F-43m InP(110) on Cmc21 BaZnF4(010) by r²SCAN+rVV10 => ideal work of separation 0.701 J m⁻², minimum distance across the interface d_min 2.33 angstrom, interface dipole potential 1.09 eV